cooperite (platinum(II) sulfide) / hybrid DFT (HSE06) / calculated least direct gap: 1.76 eV / calculated band gap with spin-orbit coupling: 1.48 eV [expt.: band gap = 0.64 eV (tetragonal, B17, polycrystal, thermal gap, p-type), optical gap = 0.8 eV (300 K, direct)]
defect chalcopyrite zinc aluminum selenide / DFT (r2SCAN) / magnetic moment: 0.00 μB/atom
Zr<sub>2</sub>CuAs (#11) / DFT (r2SCAN) / magnetic moment: 0.00 μB/atom
W<sub>2</sub>Fe<sub>3</sub>P (#194) / r2SCAN, with independent particles / film's extinction coefficient k at 365 nm: 2.84 / film's refractive index n at 365 nm: 3.19
CdFeO<sub>4</sub> (#13) / Boltzmann equation in r2SCAN / share of the lattice thermal conductivity that is tunnelling between modes at 300 K by the Boltzmann equation in r2SCAN: 11.00 % / mean width of the phonons, as a share of their frequency, in r2SCAN at 300 K: 3.2 %
Sc5Pt2Sb (I4/mcm), (114) surface / DFT (r2SCAN) / surface energy: 1.20 J/m2
(11-20)-oriented V<sub>3</sub>SCl<sub>7</sub> surface (#156) / r2SCAN+rVV10 / surface energy: 0.55 J/m2
Sr<sub>4</sub>Se<sub>3</sub> (#166) / DFT-PBEsol / volume: 33.5 Å³/atom
In2SeS2 (I41md) / r2SCAN+rVV10 / largest coupling of a longitudinal thickness vibration: 1.1 % / largest longitudinal piezoelectric strain coefficient: 6.88 pC/N / largest longitudinal piezoelectric stress coefficient: 0.17 C/m² / largest transverse coefficient e31,f of a clamped film: 0.23 C/m² / largest longitudinal piezoelectric voltage coefficient: 112.7 mV m/N / largest harvesting figure e31,f²/ε: 0.9 GPa
Pd2Te (Pnma) / Eliashberg theory (on r2SCAN's linear response, with PBEsol's spin-orbit correction) / Sommerfeld coefficient γ in r2SCAN, with any correction for spin-orbit coupling: 5.18 mJ/(mol K²) / superconducting temperature by anisotropic Eliashberg theory in r2SCAN, with any correction for spin-orbit coupling: 0.8 K / electron-phonon coupling λ: 0.54 / superconducting temperature by isotropic Eliashberg theory: 0.7 K / London penetration depth without defects in r2SCAN, with any correction for spin-orbit coupling: 67 nm / coherence length without defects in r2SCAN, with any correction for spin-orbit coupling: 536 nm
α-neodymium(III) sulfide / hybrid DFT (HSE06) / lattice thermal conductivity along a at 300 K by the Boltzmann equation in HSE06: 2.63 W/(m K) / lattice thermal conductivity along b at 300 K by the Boltzmann equation in HSE06: 4.08 W/(m K) / lattice thermal conductivity along c at 300 K by the Boltzmann equation in HSE06: 2.59 W/(m K) / free path beyond which half of the heat is carried at 300 K by the Boltzmann equation in HSE06: 24.0 nm / mean lattice thermal conductivity with one isotope of each element at 300 K by the Boltzmann equation in HSE06: 3.14 W/(m K) / share of the heat-carrying phonons' scattering that is by four-phonon collisions at 300 K by the Boltzmann equation in HSE06: 5.5 % [expt.: thermal conductivity = 2.26 W/(m K) (α, 300 K, approximate)]
BaRhCd (#62) / DFT (r2SCAN) / formation energy: -0.28 eV/atom